1. amorphous gallium zinc oxide with an atomic Ga:Zn ratio of 2:1, Ga atom (with a share of the trapped electrons; neighbours O at 1.88, 1.89 and 1.95 Å; nearest metal Ga at 2.62 Å; 1.5 Å from the defect) at an O vacancy (charge 0; the missing O was bonded to 2 Ga and 1 Zn; nearest metals Ga at 1.5 Å, Ga at 1.5 Å, Zn at 2.3 Å, Ga at 2.9 Å and Ga at 3.3 Å): LAK ΔSCF on r2SCAN geometries (remark: not checked against measurements; a learned potential made the glass) core-level Ga 2p binding-energy shift (relative to its element's mean in the defect-free film) -0.31 eV
2. Al2O3 on (110) In0.5Ga0.5As, Ga atom (bonded to 1 F at 2.02 Å and 3 As at 2.43 to 2.50 Å; bonded to the added F; 1.4 Å into the In0.5Ga0.5As from the interface) at a Ga dangling bond (backed by three As) with added F (charge 0; 0.6 Å into the In0.5Ga0.5As from the interface) in a stack: HSE06 ΔSCF (remark: atoms' shifts narrowly missed their lab check; one small model of the interface; the alloy is an ordered stand-in) core-level Ga 2p binding-energy shift (relative to the same atom without the defect) 0.84 eV
3. amorphous indium gallium oxide with an atomic In:Ga ratio of 1:5, Ga atom (neighbours O at 1.81, 1.82, 1.82 and 1.90 Å; nearest metal Ga at 2.67 Å; 2.28 Å from the defect) at interstitial H (charge +1; as a hydroxyl; nearest metals Ga at 2.3 Å, In at 2.6 Å, Ga at 2.7 Å, In at 2.9 Å and In at 2.9 Å): r2SCAN ΔSCF (remark: not checked against measurements; a learned potential made the glass; without the cell's charged background, about 0.2 eV higher per unit of positive charge) core-level Ga 2p binding-energy shift (relative to its element's mean in the defect-free film) 0.37 eV
4. amorphous Ga2O3 (a-Ga2O3), Ga atom (with a share of the trapped electrons; neighbours O at 1.89, 1.96, 1.97 and 2.17 Å; nearest metal Ga at 2.78 Å; 1.66 Å from the defect) at an O vacancy (charge 0; the missing O was bonded to 3 Ga; nearest metals Ga at 1.4 Å, Ga at 1.7 Å, Ga at 2.5 Å, Ga at 3.3 Å and Ga at 3.4 Å): LAK ΔSCF on r2SCAN geometries (remark: not checked against measurements; a learned potential made the glass) core-level Ga 2p binding-energy shift (relative to its element's mean in the defect-free film) -0.05 eV
5. Al2SiO5 on (0001) GaN, Ga atom (bonded to 1 F at 1.84 Å and 3 N at 1.92 to 1.94 Å; bonded to the added F; 1.0 Å into the GaN from the interface at the Ga face (0001) of GaN) at a Ga dangling bond (backed by three N) with added F (charge 0; 0.2 Å into the GaN from the interface at the Ga face (0001) of GaN) in a stack: r2SCAN ΔSCF on HSE06 geometries (remark: atoms' shifts narrowly missed their lab check; one small model of the interface) core-level Ga 2p binding-energy shift (relative to the same atom without the defect) 0.72 eV
6. amorphous gallium zinc oxide with an atomic Ga:Zn ratio of 1:1, Ga atom (with a share of the trapped electrons; neighbours O at 1.87, 1.88 and 1.95 Å; nearest metal Zn at 2.39 Å; 1.68 Å from the defect) at an O vacancy (charge 0; the missing O was bonded to 2 Ga and 1 Zn; nearest metals Ga at 1.7 Å, Zn at 1.9 Å, Ga at 2.9 Å, Ga at 3.0 Å and Ga at 3.6 Å): HSE06 ΔSCF on r2SCAN geometries (remark: not checked against measurements; a learned potential made the glass; includes a lasting rearrangement of the glass) core-level Ga 2p binding-energy shift (relative to its element's mean in the defect-free film) -0.47 eV
7. amorphous In-Ga-Zn oxide (In:Ga:Zn = 3:1:1), Ga atom (neighbours O at 1.81, 1.83, 1.89 and 1.91 Å; nearest metal Ga at 2.63 Å; 2.86 Å from the defect) at an O vacancy (charge +2; the missing O was bonded to 2 In, 1 Ga and 1 Zn; nearest metals Zn at 2.3 Å, In at 2.5 Å, In at 2.7 Å, Ga at 2.9 Å and In at 3.1 Å): LAK ΔSCF on r2SCAN geometries (remark: not checked against measurements; a learned potential made the glass; without the cell's charged background, about 0.2 eV higher per unit of positive charge) core-level Ga 2p binding-energy shift (relative to its element's mean in the defect-free film) 0.23 eV
8. diamond-cubic Ge, nearest-neighbor Ga_Ge–Sb_Ge pair, at the measured lattice, charge 0, atom: Ga with 3 Ge at 2.41 Å and 1 Sb at 2.61 Å, part of the defect: r2SCAN ΔSCF (remark: such values missed their lab check, which had only other elements; one k-point can split like atoms by about 0.3 eV) core-level Ga 2p binding-energy shift (relative to Ga on Ge's site at charge -1) 0.44 eV, initial-state part of the Ga 2p shift (relative to Ga on Ge's site at charge -1) 0.43 eV, final-state (screening) part of the Ga 2p shift (relative to Ga on Ge's site at charge -1) 0.01 eV
9. amorphous indium gallium oxide with an atomic In:Ga ratio of 3:1, Ga atom (with a share of the trapped electrons; neighbours O at 1.88, 1.88 and 1.93 Å; nearest metal Ga at 2.56 Å; 1.51 Å from the defect) at an O vacancy (charge 0; the missing O was bonded to 2 In and 2 Ga; nearest metals Ga at 1.5 Å, Ga at 1.7 Å, In at 2.5 Å, In at 2.7 Å and In at 3.6 Å): LAK ΔSCF on r2SCAN geometries (remark: not checked against measurements; a learned potential made the glass) core-level Ga 2p binding-energy shift (relative to its element's mean in the defect-free film) -0.17 eV
10. amorphous In-Ga-Zn-O (In:Ga:Zn = 5:1:3), metal with a share of the trapped electrons at an O vacancy (charge 0): HSE06 ΔSCF on r2SCAN geometries (remark: not checked against measurements; a learned potential made the glass) core-level Ga 2p binding-energy shift (relative to its element's mean in the defect-free film, mean over 5 sites where that is Ga) -0.38 eV, core-level Ga 2p binding-energy shift (relative to its element's mean in the defect-free film, lowest of 5 sites where that is Ga) -0.85 eV, core-level Ga 2p binding-energy shift (relative to its element's mean in the defect-free film, highest of 5 sites where that is Ga) 0.00 eV, scatter (1σ) of the core-level Ga 2p binding-energy shift (over 5 sites where that is Ga) 0.38 eV
11. amorphous gallium zinc oxide with an atomic Ga:Zn ratio of 1:2, Ga atom (with a share of the trapped electrons; neighbours O at 1.86, 1.87 and 1.99 Å; nearest metal Zn at 2.44 Å; 2.39 Å from the defect) at interstitial H (charge -1; as a hydroxyl; nearest metals Ga at 2.4 Å, Zn at 2.5 Å, Zn at 2.5 Å, Zn at 2.7 Å and Zn at 2.7 Å): HSE06 ΔSCF on r2SCAN geometries (remark: not checked against measurements; a learned potential made the glass; metals trap two of the electrons, and in HSE06 such forms are almost never as stable as charge +1; includes a lasting rearrangement of the glass; without the cell's charged background, about 0.2 eV higher per unit of positive charge) core-level Ga 2p binding-energy shift (relative to its element's mean in the defect-free film) -0.62 eV
12. amorphous In-Ga oxide (In:Ga = 1:2), random atom, defect-free: HSE06 ΔSCF on r2SCAN geometries (remark: not checked against measurements; a learned potential made the glass) core-level Ga 2p binding-energy shift (relative to its element's mean in the defect-free film, mean over 16 sites) -0.12 eV, core-level Ga 2p binding-energy shift (relative to its element's mean in the defect-free film, lowest of 16 sites) -0.54 eV, core-level Ga 2p binding-energy shift (relative to its element's mean in the defect-free film, highest of 16 sites) 0.33 eV, scatter (1σ) of the core-level Ga 2p binding-energy shift (over 16 sites) 0.25 eV, core-level Ga 2p binding-energy shift (relative to its element's mean in the defect-free film, mean over the 7 sites where it's bonded to 4 O) -0.16 eV, core-level Ga 2p binding-energy shift (relative to its element's mean in the defect-free film, mean over the 8 sites where it's bonded to 5 O) -0.09 eV
13. amorphous gallium zinc oxide with an atomic Ga:Zn ratio of 5:1, Ga atom (with a share of the trapped electrons; neighbours O at 1.92, 1.95 and 2.04 Å; nearest metal Ga at 2.52 Å; 1.59 Å from the defect) at an O vacancy (charge 0; the missing O was bonded to 2 Ga and 1 Zn; nearest metals Ga at 1.2 Å, Ga at 1.6 Å, Zn at 2.5 Å, Ga at 3.1 Å and Ga at 3.3 Å): r2SCAN ΔSCF (remark: not checked against measurements; a learned potential made the glass) core-level Ga 2p binding-energy shift (relative to its element's mean in the defect-free film) -0.01 eV
14. amorphous In-Ga-Zn-O (In:Ga:Zn = 3:2:1), Ga atom (with a share of the trapped electrons; neighbours O at 1.85, 1.90 and 1.95 Å; nearest metal Ga at 2.44 Å; 1.77 Å from the defect) at an O vacancy (charge 0; the missing O was bonded to 2 In and 2 Ga; nearest metals Ga at 1.7 Å, Ga at 1.8 Å, In at 2.0 Å, In at 2.4 Å and In at 3.5 Å): LAK ΔSCF on r2SCAN geometries (remark: not checked against measurements; a learned potential made the glass; includes a lasting rearrangement of the glass) core-level Ga 2p binding-energy shift (relative to its element's mean in the defect-free film) -0.04 eV
15. hexagonal GaN, nearest-neighbor B_Ga–N_i pair, charge +3, atom: Ga with 4 N at 1.90 to 2.45 Å, 3.3 Å from the defect: PBEsol ΔSCF on r2SCAN geometries (remark: such values missed their lab check, which had only other elements) core-level Ga 2p binding-energy shift (relative to the perfect crystal) 1.52 eV
16. amorphous In-Ga-Zn-O (In:Ga:Zn = 2:3:1), Ga atom (neighbours O at 1.79, 1.84, 1.88 and 1.89 Å; nearest metal Ga at 2.96 Å; 1.93 Å from the defect) at an O vacancy (charge +2; the missing O was bonded to 1 In and 2 Ga; nearest metals Ga at 1.9 Å, Ga at 2.3 Å, In at 2.5 Å, In at 3.0 Å and Ga at 3.2 Å): LAK ΔSCF on r2SCAN geometries (remark: not checked against measurements; a learned potential made the glass; without the cell's charged background, about 0.2 eV higher per unit of positive charge) core-level Ga 2p binding-energy shift (relative to its element's mean in the defect-free film) 0.38 eV
17. Al2O3 on InGaZn4O7 (both amorphous), Ga atom (bonded to 4 O at 1.81 to 1.96 Å; 2.9 Å from the defect's centre; 0.1 Å into the amorphous InGaZn4O7 from the interface) at an O vacancy with added F (charge +1; 0.3 Å into the amorphous Al2O3 from the interface) in a stack: HSE06 ΔSCF (remark: atoms' shifts narrowly missed their lab check; one small model of the interface) core-level Ga 2p binding-energy shift (relative to the mean line inside the amorphous InGaZn4O7 without the defect) 1.46 eV
18. SiO2 on (1-100) GaN, Ga atom (bonded to 1 H at 1.54 Å and 3 N at 1.97 to 2.01 Å; bonded to the added H; 0.7 Å into the GaN from the interface) at an N vacancy with added 2 H (charge 0; spin moment 1 μB; 0.3 Å into the amorphous SiO2 from the interface) in a stack: PBEsol ΔSCF on HSE06 geometries (remark: atoms' shifts narrowly missed their lab check; one small model of the interface; the mean of any spin-split line; atoms move off their sites; a lower structure may be missing) core-level Ga 2p binding-energy shift (relative to the mean line inside the GaN without the defect) -0.17 eV
19. amorphous indium gallium oxide with an atomic In:Ga ratio of 1:1, Ga atom (neighbours O at 1.84, 1.88 and 1.90 Å; H at 1.54 Å; nearest metal In at 3.02 Å; 1.54 Å from the defect) at an O vacancy with one H 3.7 Å away (charge -1; as H on metal; the missing O was bonded to 1 In and 2 Ga; the metals nearest to the vacant site are In at 1.5 Å, In at 2.0 Å, In at 2.4 Å, In at 3.3 Å and Ga at 3.3 Å): HSE06 ΔSCF on r2SCAN geometries (remark: not checked against measurements; a learned potential made the glass; it may ionize in a larger cell; metals trap two of the electrons, and in HSE06 such forms are almost never as stable as charge +1; without the cell's charged background, about 0.2 eV higher per unit of positive charge) core-level Ga 2p binding-energy shift (relative to its element's mean in the defect-free film) -0.24 eV
20. amorphous In-Ga-Zn-O (In:Ga:Zn = 1:1:2), Ga atom (with a share of the trapped electrons; neighbours O at 1.90, 1.92 and 1.93 Å; nearest metal Ga at 2.54 Å; 1.48 Å from the defect) at an O vacancy (charge 0; the missing O was bonded to 2 Ga and 1 Zn; nearest metals Ga at 1.5 Å, Ga at 1.7 Å, Zn at 2.0 Å, Zn at 3.5 Å and Ga at 3.6 Å): r2SCAN ΔSCF (remark: not checked against measurements; a learned potential made the glass) core-level Ga 2p binding-energy shift (relative to its element's mean in the defect-free film) -0.21 eV
21. Al2O3 on InGa3Zn2O8 (both amorphous), Ga atom (bonded to 3 O at 2.00 to 2.21 Å; 1.8 Å from the defect's centre; 0.9 Å into the amorphous Al2O3 from the interface) at an O vacancy (charge 0; 1.9 Å into the amorphous Al2O3 from the interface) in a stack: HSE06 ΔSCF (remark: atoms' shifts narrowly missed their lab check; one small model of the interface) core-level Ga 2p binding-energy shift (relative to the same atom without the defect) -0.93 eV
22. amorphous In-Ga-Zn oxide (In:Ga:Zn = 4:1:1), Ga atom (neighbours O at 1.82, 1.83, 1.85 and 1.88 Å; nearest metal In at 3.04 Å), defect-free, quenched sample 7: LAK ΔSCF on r2SCAN geometries (remark: not checked against measurements; a learned potential made the glass) core-level Ga 2p binding-energy shift (relative to its element's mean in the defect-free film) -0.37 eV
23. cubic GaSb, Ga_Sb, charge -2, atom: Ga with 4 Ga at 2.42 to 2.43 Å, part of the defect: PBEsol ΔSCF on r2SCAN geometries (remark: such values missed their lab check, which had only other elements; one k-point can split like atoms by about 0.3 eV) core-level Ga 2p binding-energy shift (relative to the perfect crystal) -1.48 eV
24. 4H-SiC, nearest-neighbor Ga_Si–P_C pair, 4H polytype, charge 0, on the C site with 4 Si at 1.89 Å and the Si site with 4 C at 1.89 to 1.90 Å, atom: Ga with 3 C at 1.96 to 1.97 Å and 1 P at 2.20 Å, part of the defect: r2SCAN ΔSCF (remark: such values missed their lab check, which had only other elements) core-level Ga 2p binding-energy shift (relative to Ga on Si's site at charge -1) 0.59 eV, initial-state part of the Ga 2p shift (relative to Ga on Si's site at charge -1) 0.73 eV, final-state (screening) part of the Ga 2p shift (relative to Ga on Si's site at charge -1) -0.14 eV
25. Al2O3 on GaN(0001), Ga atom (bonded to 1 H at 1.64 Å and 3 N at 1.94 to 1.97 Å; bonded to the added H; 0.9 Å into the GaN from the interface at the Ga face (0001) of GaN) at an O vacancy with added 2 H (charge 0; 0.7 Å into the amorphous Al2O3 from the interface at the Ga face (0001) of GaN) in a stack: PBEsol ΔSCF on HSE06 geometries (remark: atoms' shifts narrowly missed their lab check; one small model of the interface; the glass has partly ordered) core-level Ga 2p binding-energy shift (relative to the same atom without the defect) 0.01 eV, initial-state part of the Ga 2p shift (relative to the same atom without the defect) 0.24 eV, final-state (screening) part of the Ga 2p shift (relative to the same atom without the defect) -0.23 eV
26. amorphous InGaZnO4, Ga atom (with a share of the trapped electrons; neighbours O at 1.92, 1.93 and 1.97 Å; nearest metal Zn at 2.63 Å; 1.55 Å from the defect) at an O vacancy holding one H (charge -1; as H on metal; the missing O was bonded to 1 In, 2 Ga and 1 Zn; nearest metals Ga at 1.5 Å, Zn at 1.7 Å, In at 2.4 Å, Ga at 2.5 Å and Ga at 2.9 Å): HSE06 ΔSCF on r2SCAN geometries (remark: not checked against measurements; a learned potential made the glass; it may ionize in a larger cell; metals trap two of the electrons, and in HSE06 such forms are almost never as stable as charge +1; without the cell's charged background, about 0.2 eV higher per unit of positive charge) core-level Ga 2p binding-energy shift (relative to its element's mean in the defect-free film) -0.51 eV
27. Al2O3 on InGaZnO4 (both amorphous), Ga atom (bonded to 3 O at 1.79 to 1.83 Å and 1 F at 1.91 Å; bonded to the added F; 0.4 Å into the amorphous InGaZnO4 from the interface) at an O vacancy with added F (charge +1; 0.9 Å into the amorphous Al2O3 from the interface) in a stack: HSE06 ΔSCF (remark: atoms' shifts narrowly missed their lab check; one small model of the interface; includes a wider rearrangement of the stack; atoms move off their sites) core-level Ga 2p binding-energy shift (relative to the same atom without the defect) 0.57 eV
28. zinc-blende GaP (space group No. 216), nearest-neighbor Cd_Ga–N_P pair, charge -1, atom: Ga with 1 N at 1.99 Å and 3 P at 2.39 to 2.42 Å, 2.0 Å from the defect: PBEsol ΔSCF on r2SCAN geometries (remark: such values missed their lab check, which had only other elements; one k-point can split like atoms by about 0.3 eV) core-level Ga 2p binding-energy shift (relative to the perfect crystal) -0.16 eV
29. amorphous In-Ga-Zn-O (In:Ga:Zn = 1:3:6), Ga atom (with a share of the trapped electrons; neighbours O at 1.88, 1.88 and 1.93 Å; nearest metal Zn at 2.52 Å; 1.69 Å from the defect) at an O vacancy holding one H (charge -1; as H on metal; the missing O was bonded to 1 Ga and 3 Zn; nearest metals Zn at 1.5 Å, Ga at 1.7 Å, Zn at 2.0 Å, Zn at 2.3 Å and Ga at 3.4 Å): HSE06 ΔSCF on r2SCAN geometries (remark: not checked against measurements; a learned potential made the glass; metals trap two of the electrons, and in HSE06 such forms are almost never as stable as charge +1; without the cell's charged background, about 0.2 eV higher per unit of positive charge) core-level Ga 2p binding-energy shift (relative to its element's mean in the defect-free film) -0.67 eV
30. amorphous HfO2 on amorphous InGa3Zn2O8, Ga atom (bonded to 4 O at 1.76 to 1.89 Å; 2.8 Å from the defect's centre; 2.0 Å into the amorphous InGa3Zn2O8 from the interface) at an O vacancy with added F (charge +1; 1.1 Å into the amorphous InGa3Zn2O8 from the interface) in a stack: HSE06 ΔSCF (remark: atoms' shifts narrowly missed their lab check; one small model of the interface; includes a wider rearrangement of the stack) core-level Ga 2p binding-energy shift (relative to the mean line inside the amorphous InGa3Zn2O8 without the defect) -0.25 eV
31. Si3N4/GaN (polar faces), Ga atom (bonded to 4 N at 1.94 to 1.97 Å; 3.6 Å from the defect's centre; 4.0 Å into the GaN from the interface at the N face (000-1) of GaN) at interstitial H (charge +1; 5.2 Å into the GaN from the interface at the N face (000-1) of GaN) in a stack: HSE06 ΔSCF (remark: atoms' shifts narrowly missed their lab check; one small model of the interface) core-level Ga 2p binding-energy shift (relative to the same atom without the defect) 0.40 eV
32. amorphous In-Ga-Zn-O (In:Ga:Zn = 1:4:1), Ga atom (with a share of the trapped electrons; neighbours O at 1.88, 1.89 and 1.97 Å; nearest metal Zn at 2.33 Å; 3.94 Å from the defect) at interstitial H (charge -1; as a hydroxyl; nearest metals Zn at 2.4 Å, Ga at 2.5 Å, Zn at 2.6 Å, Ga at 2.6 Å and In at 3.1 Å): LAK ΔSCF on r2SCAN geometries (remark: not checked against measurements; a learned potential made the glass; metals trap two of the electrons, and in HSE06 such forms are almost never as stable as charge +1; includes a lasting rearrangement of the glass; without the cell's charged background, about 0.2 eV higher per unit of positive charge) core-level Ga 2p binding-energy shift (relative to its element's mean in the defect-free film) -0.77 eV